First-principles data

Formula	Symmetry	System	Method	Remark	Result
In7P3As3Sb	R3m	-	DFT-PBEsol	-	elastic stiffness constant C44 23.43 GPa; Poisson's ratio (Hill) 0.300; Vickers hardness H_V from an empirical formula 3.972 GPa; longitudinal wave speed c_L in a polycrystal 4.169 km s⁻¹; polycrystalline shear wave velocity 2.228 km s⁻¹; Debye temperature from elastic constants 244.5 K
As1 Ca2 Cl1	P4/mmm	-	rSCAN	-	E_f -1.88 eV/atom
Hf2 N1 Zr1	Cmmm	+1.2% uniaxial deformation along [010]	DFT-r2SCAN	without LO-TO splitting	highest-frequency Γ mode without LO–TO splitting 612 cm^-1
Ga1 P1 Pt5	P4/mmm	-4.5% uniaxial deformation along [110]	SevenNet-l3i5 (machine-learned potential)	-	minimum optical phonon frequency ω_min at the Γ point (imaginary modes negative) 45.78 cm^-1
Ca5 O6 V1	C2/m	-2% uniaxial deformation along [010]	r2SCAN+D3(BJ)	not the ground state	magnetic moment per atom 0.25 Bohr magnetons per atom
Al1 Ga1 N3 Sc1	P3m1	(0001) biaxial strain, ε = -0.75%	DFT-r2SCAN	-	calculated bandgap 1.74 eV
C3 Ge1 Hf3 Sn1	Pmm2	-	HLE17	-	DOS within ~0.2 eV of E_F 0.451 states/eV per atom
Au1 H2 Li1	R-3m	-	DFT-HSE06	-	calculated bandgap 0.91 eV